Calculated properties

| Formula | System | Theory | Remark | Result |
|---|---|---|---|---|
| cyclic adsorbate cyclo[C(CHCH)CHCHCHCH] on a Ru(101̄1) slab | - | rev-vdW-DF2 | - | net adsorbate charge (Bader partitioning of the electron density) -0.76 e; Δφ on adsorption at 0.93 nm² per adsorbate -0.91 eV; maximum harmonic vibrational wavenumber of the adsorbate 3113 1/cm |
| atomic P adsorbed on Mo(321) | - | rev-vdW-DF2 | - | net adsorbate charge (Bader partitioning of the electron density) -0.80 e; Δφ on adsorption at 1.11 nm² per adsorbate 0.09 eV; maximum harmonic vibrational wavenumber of the adsorbate 292 1/cm |
| AlMe2Cl adsorbed on α-cristobalite SiO2(101) with 4.9 NH2 per nm² | associative (non-dissociative) adsorption at 0.61 nm⁻² | r2SCAN+rVV10 | the surface is metastable, as it has a lower form | Bader net charge on the adsorbed molecule or its fragments -0.01 e; adsorption-induced vacuum level shift 1.00 eV |